Simulation summary

compound, symmetry, system, theory, remark, result
MoRh₇, No. 225, "neutral Rh vacancy (next to 12 Rh), 32-site supercell", r2SCAN meta-GGA, -, average outward displacement of the defect's nearest neighbors -0.009 Å; greatest distance moved by any host atom 0.009 Å
Cs₂CaH₄, No. 139, "neutral native Ca interstitial, 35-site supercell", r2SCAN meta-GGA, "doubtful: the moment doesn't fit the electron count, so bands are partly filled on this k-mesh", total spin magnetic moment of the cell 1.102 μB; maximum local spin moment 0.145 μB
CdHg₂S₂Se, No. 36, -, N12-SX, -, calculated energy band gap 0.80 eV
Y2InSn2, P4/mbm, "neutral Y-on-In antisite, 30-atom cell", GAM, -, density of states within about 0.4 eV of the Fermi energy 0.619 states/eV per atom
Ti₂W₁₀AlCu₃, No. 42, -, HSE06 hybrid DFT, -, calculated energy band gap 0.00 eV
YCo₄Sn₆, No. 121, "(001) surface, 13.9 Å slab", HSE06 hybrid DFT, -, density of states within about 0.2 eV of the Fermi energy 0.414 states/eV per atom
Ta2NiPd3Au2, C222, -, BEEF-vdW, -, E_f -0.21 eV atom⁻¹
Pb₃Zn₂S₂Te₃, No. 8, "(010) surface, 8.2 Å slab", HISS+SOC, -, calculated min. direct gap 1.367 eV
La₄In₂O, No. 139, "(100) surface, 12.2 Å slab", r2SCAN meta-GGA, -, mean NN distance 2.854 Å; film thickness (nucleus to nucleus) 10.35 Å; shortest nearest-neighbor distance 2.446 Å
Sc₄Mo₄B₅C, No. 1, -, r2SCAN meta-GGA, -, average nearest-neighbor distance around B (CN = 2) 2.118 Å
LiCu₂AgZrSe₄, No. 111, -, LAK, doubtful: it includes the strain energy of another functional's geometry, E_f -0.85 eV atom⁻¹
AuCrTe2, R-3m, "(11-20) surface, 5.9 Å film", DFT (PBEsol), -, E_surf 0.52 J/m^2
YAuCuIn, No. 216, -, r²SCAN+SOC, doubtful: it includes the strain energy of another functional's geometry, E_f -0.57 eV atom⁻¹
HfMnIrRh, No. 216, -, HSE06 hybrid DFT, doubtful: it includes the strain energy of another functional's geometry, E_f -0.96 eV atom⁻¹
Ta₅Se₂, No. 139, "freestanding sheet, 2 ML", r²SCAN+D3(BJ), -, work function 3.85 eV
Ge₅Si₇, No. 6, "neutral Si vacancy (site 6 of 7), 24-atom cell, Si-rich growth conditions", PET-OMat-S (machine-learned potential), -, E_form 2.41 eV
MgScNiCu, No. 216, "Hf incorporated on the Sc sublattice, sublattice concentration 1/8", HSE06 hybrid DFT, -, density of states within about 0.4 eV of the Fermi energy 0.525 states/eV per atom
Ta₂Nb₂C₅, No. 8, -, DFT (PBEsol), -, E_f -0.11 eV atom⁻¹
Ba₂Rh₂Zn, No. 166, -, MACE-MPA-0 (machine-learned potential), -, bulk modulus K 23 GPa
gallium diiodide (GaI₂), No. 5, "(100) surface, 12.4 Å slab", r²SCAN+rVV10, -, E_vac − E_CBM 3.85 eV
InAl₂BAs₄, No. 160, "(112̄0) surface, 7.9 Å slab", r2SCAN meta-GGA, -, E_vac − E_CBM 4.04 eV
Nb5W, Cmmm, "neutral Nb vacancy (next to 12 Nb and 2 W), 24-atom cell", r2SCAN meta-GGA, -, average outward displacement of the defect's nearest neighbors -0.039 Å; greatest distance moved by any host atom 0.139 Å
Pd₂NiIn₃, No. 123, -, HSEsol, -, cell volume per atom 16.1 Å^3/atom
CaMnIn4Se8, R3m, "Si substituting for In (6-fold site), 1 in 8", DFT (PBEsol), -, substitution energy 1.03 eV
Cu₂Ni₃Sn₂, No. 8, -, MACE-MPA-0 (machine-learned potential), -, bulk modulus K 90 GPa
Cd₂Zn₂Se₃Te, No. 160, "(112̄0) surface, 10.5 Å slab", r2SCAN meta-GGA, -, E_surf 0.32 J/m^2
Nb₄VC₅, No. 12, -, HSE06 hybrid DFT, -, calculated energy band gap 0.00 eV
Ag₃Hg₂In₃Te₈, No. 81, -, HSE06 hybrid DFT, -, calculated energy band gap 0.67 eV
Sn₅PbO₈, No. 10, -, SevenNet-0 (machine-learned potential), doubtful: it relaxed to a cell whose proportions differ from the given one's by over 8%, E_f -1.29 eV atom⁻¹
Mn₂ZnGa, No. 225, "(110) surface, 6.2 Å slab", DFT (PBEsol), doubtful: this method may have relaxed the cell to another structure than the given one, E_surf 1.71 J/m^2
Pt3Al, Pm-3m, -, WC, -, density of states within about 0.4 eV of the Fermi energy 0.605 states/eV per atom
PdCu₂Sn₄, No. 166, "(101̄1) surface, 3.7 Å slab", rMS-RPBEl, doubtful: it includes the strain energy of another functional's geometry, E_surf 0.60 J/m^2